Computed values

Within r²SCAN, CaPtGeSi$_{2}$ (No. 107) is found to have a 400–700 nm absorption cross section per volume of a sphere in water in the small-particle limit of 14 μm²/μm³ and a 700–1350 nm absorption cross section per volume of a sphere in water in the small-particle limit of 5.1 μm²/μm³.
Li$_{2}$HgBr$_{4}$ (No. 82) was studied in r2SCAN+rVV10, where its hole eff. mass (ab plane) equals 1.6 m₀ and its m$_{h}$* along c equals 1.8 m₀.
Sc$_{2}$IrAg (No. 225) was studied in r²SCAN (remark: metallic, and in good metals electrons carry most of the heat), where its electronic part of the thermal conductivity at room temperature derived from the electrical resistivity via the W–F law equals 61 W/(m·K), its ratio of bulk modulus to shear modulus equals 3.29, its P-wave velocity V$_{P}$ equals 4.54 km/s, its transverse elastic wave velocity v$_{t}$ equals 2.11 km/s, its average sound velocity equals 2.37 km/s, its Debye temperature equals 270 K and its κ$_{min}$ equals 0.71 W/(m·K).
Within r2SCAN+rVV10, Rb$_{2}$AsHCl$_{6}$ (No. 8) is found to have an energy offset between the first and second valence bands of 0.86 eV.